GGA-PBEsol run on Co₄ZnIn₃ (space group P4/mmm) finished: bulk modulus = 161 GPa
rVV10 run on HfMoSe₃Te (space group P3m1) finished: bulk modulus = 38 GPa
GGA-PBEsol run on LiYbO₂ (space group R-3m) finished: bulk modulus = 100 GPa
r2SCAN meta-GGA run on ZnLi7 (space group Fm-3m) finished: bulk modulus = 18 GPa
GGA-PBEsol run on ordered Mg₀.₅Cd₀.₅Y₃In₂ (space group P4/mmm) finished: bulk modulus = 61 GPa
rVV10 run on C₅H₈Cl₈V₂O₅ (space group P2₁/c), lattice fixed to that of C₅H₈Cl₈Nb₂O₅ finished: bulk modulus = 7 GPa
SevenNet-l3i5 (machine-learned potential) run on ordered CuIn₀.₅Ga₀.₅O₂ (space group R-3m) finished: bulk modulus = 141 GPa
GGA-PBEsol run on YNi₄SnAl₂ (space group R-3m) finished: bulk modulus = 105 GPa
EAM (force field) run on Ti5Mo4Al (space group P4/mmm) finished: bulk modulus = 146 GPa
MACE-MPA-0 (machine-learned potential) run on CrCo₂Sn (space group Fm-3m) finished: bulk modulus = 156 GPa
PET-MAD-S 1.6 (machine-learned potential) run on Pt₈Cd (space group I4/mmm) finished: bulk modulus = 202 GPa
r²SCAN+D3(BJ) run on CrCoTe (space group Cmcm), 4 GPa finished: bulk modulus = 87 GPa
MACE-MPA-0 (machine-learned potential) run on Mo5Re (space group C2/m) finished: bulk modulus = 310 GPa
PET-OMat-S (machine-learned potential) run on Li3Tl (space group Fm-3m) finished: bulk modulus = 22 GPa
PET-MAD-S 1.6 (machine-learned potential) run on BaSiF (space group R-3m) finished: bulk modulus = 54 GPa
GGA-PBEsol run on Ca₂MnS₃ (space group P-3m1) (remark: not the ground state) finished: bulk modulus = 70 GPa
HSE06 hybrid DFT run on Ti₂Ge (space group I4/mcm) finished: bulk modulus = 147 GPa
PET-OMat-S (machine-learned potential) run on PbGeSi₄N₈ (space group I-4) finished: bulk modulus = 203 GPa
vdW-DF2 run on IrIn2 (space group Fm-3m), on the lattice of IrPb2 finished: bulk modulus = 26 GPa
SevenNet-l3i5 (machine-learned potential) run on SrMgPd4Sn2 (space group R-3m) finished: bulk modulus = 73 GPa
MACE-MPA-0 (machine-learned potential) run on Ag₇AuCd₂Sb (space group Cm) finished: bulk modulus = 74 GPa
GGA-PBEsol run on YScSb (space group P4/nmm) finished: bulk modulus = 76 GPa
r2SCAN meta-GGA run on Fe6GaAl (space group P4/mmm) finished: bulk modulus = 171 GPa
GGA-PBEsol run on La₂RhNiB₂N₂ (space group P-4m2) finished: bulk modulus = 176 GPa